{"formula": "Pca2_1 Hf0.5Zr0.5O2:(Gd,Ce) with 12.5% Gd and 6.25% Ce on the cation sublattice and 3.12% charge-compensating V_O on the O sublattice", "case": "fully relaxed, one Hf13Zr13Gd4Ce2O62 special quasirandom structure (SQS), single-domain, x_1 along the long axis and x_3 along P, with P referenced to fluorite", "xc": "DFT (r2SCAN)", "remark": "not checked against measurements; the polar phase is strongly distorted; a more distorted form of the stress-free polar phase is lower; functionals disagree widely", "piezoelectric strain coefficient d33 [pm/V]": -3.2, "d33,f piezo coefficient of a clamped thin film (c-axis direction) [pm/V]": -1.75}
{"formula": "gaseous GaMe(OH)", "case": "name: hydroxo(methyl)gallium", "xc": "r2SCAN-D4//ωB97X-D3(BJ)", "remark": "not checked against measurements", "IE_v [eV]": 7.81, "adiabatic ionization potential [eV]": 6.83, "VEA [eV]": 0.87, "AEA [eV]": 1.24, "vertical detachment energy (VDE) of the anion [eV]": 1.46}
{"formula": "gaseous ZnF2", "case": "name: zinc difluoride", "xc": "ωB97X-D3(BJ)", "Hirshfeld charge on Zn [e]": 0.72, "per-atom F Hirshfeld charge [e]": -0.36}
{"formula": "indium-doped wurtzite GaN (33.3% of cation sites)", "case": "Ga32In16N48 SQS (one configuration), (0001) film strained biaxially by -1%, homogeneous +P to -P or reverse switching through the layered hexagonal structure", "xc": "DFT (LDA)", "remark": "not checked against measurements", "ferroelectric switching barrier [meV per formula unit]": 573.0, "energy of the switched state relative to the initial state, with the dopant sites unchanged [meV per formula unit]": 0.1, "c-axis spontaneous polarization, half the polarization change on switching [μC/cm2]": 130.8}
{"formula": "gaseous TeClI", "xc": "PBE0-D3(BJ)", "Te-Cl bond distance, center to ligand [Å]": 2.329, "Te-I bond distance, center to ligand [Å]": 2.670, "q_IAO of the central Te [e]": 0.40, "QTAIM charge on the central Te [e]": 0.63}
{"formula": "Ga2O3 in the amorphous state", "case": "O atom (neighbours Ga at 1.83 Å (which has 3 O), Ga at 1.89 Å (3 O), Ga at 2.01 Å (6 O); 2.16 Å from the defect) at an O vacancy holding one H (charge 0; as H on metal; the missing O was bonded to 3 Ga; nearest metals Ga at 1.4 Å, Ga at 1.8 Å, Ga at 2.6 Å, Ga at 3.4 Å and Ga at 3.5 Å)", "xc": "HSE06 on r2SCAN geometries", "remark": "not checked against measurements; a learned potential made the glass; this form is never the stable one in HSE06", "Fermi contact coupling A_iso of ¹⁷O [MHz]": -42.2, "¹⁷O hyperfine principal value (smallest in magnitude) [MHz]": -28.7, "intermediate-magnitude ¹⁷O A-tensor principal component [MHz]": -29.1, "principal ¹⁷O hyperfine coupling constant of largest magnitude [MHz]": -68.8}
{"formula": "surface reaction CCHCHCCCHCC_ads → CCHCHCCCHC_ads + C_ads over Ir(211)", "xc": "RPBE//rev-vdW-DF2", "forward barrier E_a,fwd, referenced to the adsorbed reactant [eV]": 1.36}
{"formula": "a-In-Zn-O (cation ratio In:Zn = 1:3)", "case": "Zn atom (bonded to 4 O; 2.85 Å from the defect) at an O vacancy holding one H (charge +1; as H on metal; the missing O was bonded to 3 In and 1 Zn; nearest metals Zn at 2.0 Å, In at 2.1 Å, In at 2.2 Å, In at 2.7 Å and Zn at 2.8 Å)", "xc": "DFT (r2SCAN)", "remark": "such values missed their lab check; a learned potential made the glass; the sign means little, as η is near 1", "nuclear quadrupole coupling constant C_Q of ⁶⁷Zn [MHz]": 17.3, "electric field gradient asymmetry parameter": 0.94}
{"formula": "cyclic surface species cyclo[C(CHCH3)CHCHCHCH] on the mixed nickel/silicon-terminated NiSi(111) face", "xc": "RPBE//rev-vdW-DF2", "remark": "the same calculation in rev-vdW-DF2 missed its lab check on binding energies", "ΔG of adsorption at 200 °C and a pressure of 10 Pa, harmonic adsorbate model [eV]": 0.52, "ΔG of adsorption at 300 °C and a pressure of 10 Pa, harmonic adsorbate model [eV]": 0.82, "ΔG of adsorption at 400 °C and a pressure of 10 Pa, harmonic adsorbate model [eV]": 1.11}
{"formula": "reaction C6H6* → cyclo[CCHCHCHCHCH]* + H* on Si-terminated C54-TiSi2(111)", "xc": "harmonic transition-state theory on RPBE//rev-vdW-DF2", "300 °C reverse rate constant per site at unit coverages, log10(k/s⁻¹)": 5.4, "log10 of the probability of reaction per surface impingement from the gas at 300 °C": -15.2}
{"formula": "a-Ga-Zn-O (cation ratio Ga:Zn = 1:1)", "case": "Ga atom (neighbours O at 1.84, 1.85 and 1.87 Å; nearest metal Zn at 2.58 Å; 1.48 Å from the defect) with the most spin in its sphere at an O vacancy (charge +1; the missing O was bonded to 2 Ga and 1 Zn; nearest metals Ga at 1.5 Å, Ga at 2.0 Å, Zn at 2.1 Å, Ga at 3.3 Å and Ga at 3.4 Å)", "xc": "LAK on r2SCAN geometries", "remark": "a learned potential made the glass; this form is never the stable one in HSE06", "atomic s spin population ρ_s in the PAW sphere [electrons]": 0.077, "spin-up minus spin-down p occupancy of the atom's PAW sphere [electrons]": 0.113, "d spin density integrated over the atom's PAW sphere [electrons]": 0.014}
{"formula": "the gas-phase dissociative electron attachment e⁻ + Zr(NH2)3(NMe2) → Zr(NH2)2(NMe2)⁻ + NH2", "xc": "PBE0-D3(BJ)//ωB97X-D3(BJ)", "remark": "not checked against measurements", "E_th (thermochemical, 0 K) [eV]": 4.04}
{"formula": "second transition state in the aqueous cleavage of the Si-N bond of Si(NHSiH3)3-NH2 (a cluster model of silicon nitride) by F⁻", "case": "3 further explicit waters, etchant at 1 mol/L, associative path; at this point: H transfer", "xc": "B3LYP-D4/C-PCM", "d(Si–N) for the bond to the leaving group [Å]": 1.878, "unsigned wavenumber of the imaginary mode [cm^-1]": 886}
{"formula": "CH2CH adsorbed on the Si-terminated (10-11) surface of hexagonal MoSi2", "xc": "rev-vdW-DF2", "adsorbate net charge from Bader charge analysis [e]": -0.91, "ΔΦ_ads at an area of 1.07 nm² per adsorbate [eV]": -0.35, "harmonic ν_max of the adsorbate [cm^-1]": 3095}
{"formula": "SiHF adsorbed on the Rh(211) surface", "xc": "rev-vdW-DF2", "remark": "some starts fell apart, so it may be short-lived", "adsorbate net charge from Bader charge analysis [e]": 0.49, "ΔΦ_ads at an area of 1.07 nm² per adsorbate [eV]": 0.23, "harmonic ν_max of the adsorbate [cm^-1]": 1551}
{"formula": "the reaction Co(acac)3(g) + 2 SiH2Cl2(g) → CoSi2(s) + 2 CH3CCH(g) + 3 CH2CO(g) + 3 CO(g) + 7/2 H2(g) + 4 HCl(g)", "case": "acac: acetylacetonate", "xc": "optB88-vdW//rev-vdW-DF2", "remark": "this method missed its lab check, putting depositions too far uphill", "E_elec(products) − E_elec(reactants) [eV]": 15.28, "reaction free energy at 200 °C with each gas at 1 bar [eV]": 4.73, "reaction free energy at 300 °C with each gas at 1 bar [eV]": 2.85, "reaction free energy at 400 °C with each gas at 1 bar [eV]": 0.97}
{"formula": "a-Ga-Zn-O (cation ratio Ga:Zn = 1:5)", "case": "Ga atom (bonded to 4 O; 2.80 Å from the defect) at interstitial H (charge +1; as a hydroxyl; nearest metals Zn at 2.4 Å, Zn at 2.5 Å, Zn at 2.5 Å, Zn at 2.6 Å and Zn at 2.6 Å)", "xc": "HSE06 on r2SCAN geometries", "remark": "such values missed their lab check; a learned potential made the glass", "⁷¹Ga NMR quadrupolar coupling parameter C_Q [MHz]": 9.0}
{"formula": "amorphous In-Ga-Zn-O (In:Ga:Zn = 3:1:2)", "case": "O atom (bonded to 3 In and 1 Zn at 1.93 to 2.30 Å), defect-free, melt-quenched sample 1", "xc": "LAK on r2SCAN geometries", "remark": "such values missed their lab check; a learned potential made the glass; the sign means little, as η is near 1", "NQCC C_Q for ¹⁷O [MHz]": 1.93}
{"formula": "a-In-Ga-O (cation ratio In:Ga = 1:1)", "case": "O atom (bonded to 2 In and 1 Ga; 3.24 Å from the defect) at interstitial H (charge +1; as a hydroxyl; nearest metals In at 2.7 Å, In at 2.7 Å, In at 2.9 Å, Ga at 2.9 Å and In at 3.0 Å)", "xc": "DFT (r2SCAN)", "remark": "such values missed their lab check; a learned potential made the glass", "NQCC C_Q for ¹⁷O [MHz]": 5.26, "electric field gradient asymmetry parameter": 0.63}
{"formula": "the aqueous cleavage of the Si-O bond of Si(OH)-O at a corner of the prism Si6O9, on the edge between its two triangles, whose other corners bear H (a cluster model of SiO2) by HF with H3O⁺", "case": "3 further explicit waters, etchant at 1 mol/L, its parts already together, associative path", "xc": "ωB97M-V/SMD//B3LYP-D4", "remark": "this method missed its lab check; the change with temperature is unreliable", "ΔG‡(80 °C, largest rise from reactants or any earlier minimum) [kJ/mol]": 80.5, "base-10 logarithm of the per-bond Eyring rate in s⁻¹ at 80 °C and a pre-associated etchant concentration of 1 mol L⁻¹": 1.0}
{"formula": "amorphous In-Ga-Zn oxide (In:Ga:Zn = 3:2:1)", "case": "O atom (bonded to 2 In and 1 Ga; 3.23 Å from the defect) at an O vacancy (charge +2; the missing O was bonded to 2 In and 1 Ga; nearest metals In at 2.0 Å, In at 2.4 Å, Ga at 2.6 Å, Ga at 3.0 Å and Ga at 3.4 Å)", "xc": "LAK on r2SCAN geometries", "remark": "such values missed their lab check; a learned potential made the glass", "NQCC C_Q for ¹⁷O [MHz]": 4.23}
{"formula": "Cl-passivated Si(111) (one Cl per top Si atom) in which 5.2 Cl/nm² have been swapped for F", "case": "lateral cell area of 1.15 nm²", "xc": "r2SCAN+rVV10", "remark": "this method missed its lab check on level shifts", "ΔE_vac vs. the unmodified surface (referenced to the potential deep in the slab) [eV]": 0.46}
{"formula": "gaseous FeH2(CO)", "case": "name: carbonyldihydridoiron", "xc": "ωB97M-V//ωB97X-D3(BJ)", "remark": "a ground state's spin is unsure; not a one-electron transition, so may not be a spectrum's first strong band", "ΔE_relax (anion, neutral geometry → anion geometry) [eV]": -0.45}
{"formula": "amorphous In-Ga-Zn-O (In:Ga:Zn = 3:1:1)", "case": "O atom (bonded to 2 In and 1 Ga at 1.83 to 2.17 Å), defect-free, melt-quenched sample 4", "xc": "DFT (r2SCAN)", "remark": "such values missed their lab check; a learned potential made the glass", "NQCC C_Q for ¹⁷O [MHz]": 3.57, "electric field gradient asymmetry parameter": 0.36}